Calculated properties

When VAs2 (I4/mmm, #139) is calculated with r²SCAN, the density of states within about 0.2 eV of the Fermi level is 0.620 states/eV per atom, the mean Fermi velocity is 5.363 10⁵ m/s, the shear modulus (Hill average) is 62.24 GPa, the Young's modulus (Hill average) is 159.6 GPa, the elastic constant C11 is 252.7 GPa and the elastic constant C12 is 65.96 GPa. We ran PBEsol on Ir6NbHf (Fm-3m, #225) and found that its energy of formation is -0.73 eV per atom. We ran rVV10 on Ge2Cu3ZnO6 (P4mm, #99) (on the lattice of Ge2Sn3ZnO6) and found that its density of states within about 0.4 eV of the Fermi level is 0.303 states/eV per atom and its spin polarisation near the Fermi level is -7.21 %. When ordered TiSi0.5Ge0.5 (C2/m, #12) (-1% biaxial strain in the (100) plane) is calculated with r²SCAN, the lattice constant a is 8.503 Å, the lattice constant b is 3.612 Å, the lattice constant c is 8.829 Å, the density is 5.393 g/cm³, the mean distance to the nearest neighbour is 2.619 Å and the shortest distance from Ge to its first shell of neighbours is 2.625 Å. When GaZr4SiC2 (P-6m2, #187) is calculated with PET-OMat-S (machine-learned potential), the bulk modulus is 126 GPa. We ran r²SCAN on Pd4W (I4/m, #87) and found that its volume is 14.8 Å³ per atom. When AlCo6Mg5 (Immm, #71) is calculated with r²SCAN, the density is 4.855 g/cm³, the mean distance to the nearest neighbour is 2.450 Å, the lattice constant a is 4.467 Å, the lattice constant b is 5.797 Å, the lattice constant c is 13.27 Å and the mean distance from the Co site to its first shell of neighbours is 2.766 Å. We ran PBEsol on Ga2Co3Ni3 (Pmmm, #47) (+3.6% biaxial strain in the (001) plane) and found that its density of states within about 0.2 eV of the Fermi level is 1.171 states/eV per atom, its spin polarisation near the Fermi level is -75.94 %, its largest spin moment on one atom is 1.438 μB, its energy relative to the unstrained cell is 14.47 meV/atom and its mean in-plane stress, positive in tension is 5.327 GPa. We ran GFN1-xTB (tight binding) on AlAg8 (I4/mmm, #139) and found that its shear modulus (Hill average) is 17.27 GPa, its Young's modulus (Hill average) is 49.02 GPa, its elastic constant C11 is 126.7 GPa, its elastic constant C12 is 81.27 GPa, its elastic constant C13 is 94.46 GPa and its elastic constant C33 is 113.1 GPa. We ran HSE06 on Cu2RhTi (I4/mmm, #139) (remark: doubtful: it includes the strain energy of another functional's geometry) and found that its energy of formation is -0.44 eV per atom. When Ni5CoS8 (F-43m, #216) (+2.4% uniaxial strain along [110], other dimensions held) is calculated with WC, the density of states within about 0.4 eV of the Fermi level is 0.612 states/eV per atom. We ran PBEsol on InV3 (P4/mmm, #123) and found that its density of states within about 0.2 eV of the Fermi level is 0.659 states/eV per atom, its mean Fermi velocity is 2.725 10⁵ m/s, its shear modulus (Hill average) is 76.10 GPa, its Young's modulus (Hill average) is 196.3 GPa, its elastic constant C11 is 265.7 GPa and its elastic constant C12 is 101.1 GPa. When Al5Cu2Co2Ir (C2/m, #12) is calculated with TM, the calculated band gap is 0.00 eV. When CaAs2O4 (I4/mmm, #139) is calculated with TASK, the calculated smallest direct gap is 1.995 eV. We ran r²SCAN on RuPt4NiAl4 (Amm2) and found that its volume is 14.6 Å³ per atom. When PtTbC2 (Amm2, #38) (-1% uniaxial strain along [100]) is calculated with PBEsol, the net moment is 1.44 μB per atom.